Computed values

RPBE predicts that diffusion of the interstitial C along the Σ3 (111)[1-10] symmetric tilt grain boundary in CsCl-type RhAl (remark: not checked against measurements) has a segregation energy from the same defect in bulk RhAl (negative if bound) of -1.90 eV.